Computed values

The etch step (*O)2Si(OH)2 + H2O(g) + H2O(g) → (*O)Si(OH)3 + *OH + H2O(g) (H2O breaking the Si-O back bond, with a second H2O as the proton's relay; once the site has reacted with 1 H2O) on hydroxylated α-cristobalite SiO2(101) surface with a single-silanol density of 4.9 OH/nm² (1.63 nm² cell) was studied in ωB97M-V//r2SCAN+rVV10 with a CCSD(T) cluster correction (remark: r2SCAN+rVV10 missed its lab check on barriers; a higher saddle may lie on the way), where its intrinsic activation energy (relative to the adsorbed reactant) equals 1.41 eV, its ETS relative to the separated reactants equals 0.15 eV and its energy barrier of the back reaction from the adsorbed products equals 0.83 eV.

Within r2SCAN+rVV10, the reaction SiH4 → SiH3* + H* on bare Si(100), with buckled dimers (p(2×2)) (1.18 nm² cell) (remark: this method missed its lab check on barriers; a lower path may exist) is found to have an Ea from the adsorbed state of 0.25 eV and an apparent activation energy relative to the separated reactants of -0.19 eV.